Calculated properties

Formula	Space group	System	Method	Remark	Result
rhombohedral Mo2Si3C5	R3m, #160	ε = -1.5% along [0001], all other strain components zero	SevenNet-l3i5 (machine-learned potential)	without LO-TO splitting	highest Γ-point phonon frequency 930 cm-1
TiCu4Al	Cmmm	-	optB86b-vdW	doubtful: it includes the strain energy of another functional's geometry	heat of formation -0.20 eV atom⁻¹
orthorhombic ordered Sc0.5Al0.5N	Pmmn, #59	ε = +3% along [100], all other strain components zero	WC	-	theoretical VBM–CBM gap 0.85 eV
tetragonal ordered IrCo2Al0.5Ga2.5	I4/mmm, #139	-	HSE12s	-	average DOS within approximately ±0.4 eV of the Fermi level 0.278 states/eV per atom; spin polarization around the Fermi energy -39.36 %; maximum local spin moment 1.855 Bohr magnetons
rhombohedral Ba2AgCuAl6	R-3m, #166	-	OFR2	doubtful: it includes the strain energy of another functional's geometry	heat of formation -0.17 eV atom⁻¹
orthorhombic ScMoN3	Ama2, #40	+4.5% isotropic strain within the (100) plane	HSE06	-	maximum distance from N to its first-shell neighbors 1.919 angstrom; (100) out-of-plane strain -3.515 %
tetragonal ordered BeCd0.5Zn0.5Te2	I-4, #82	-	PBEsol	-	directionally averaged long-wavelength refractive index 2.883; Δn (ne − no) -0.071
tetragonal ordered AlP0.5As0.5	P-4m2, #115	under an applied pressure of 1 GPa	mBJ	-	theoretical VBM–CBM gap 2.00 eV
rhombohedral ordered Ge0.25Si0.75	R3m, #160	-1.6% isotropic strain within the (0001) plane	PBEsol	-	theoretical VBM–CBM gap 0.26 eV
La4Cr4SeS	C2/m	-	PBEsol	not the ground state; doubtful	bulk elastic modulus 85 GPa
Hf2CuGa	Fm-3m	-	r2SCAN	-	theoretical VBM–CBM gap 0.00 eV
orthorhombic Ga3As2Sb	Cmc21, #36	-	HSE06	-	theoretical minimum direct energy gap 0.850 eV
tetragonal AgY2ScC	P4/mmm, #123	-	r2SCAN+SOC	-	average DOS within approximately ±0.2 eV of the Fermi level 1.004 states/eV per atom
hexagonal SnZnSe2	P63mc, #186	-	optB88-vdW	-	theoretical VBM–CBM gap 0.67 eV
monoclinic AgCuSn	Cc, #9	-	PBEsol	-	mean distance between the tin site and the 12 closest atoms 2.911 angstrom
triclinic HfZr2Se3S3	P1, #1	-	r2SCAN+D3(BJ)	without LO-TO splitting	highest Γ-point phonon frequency 309 cm-1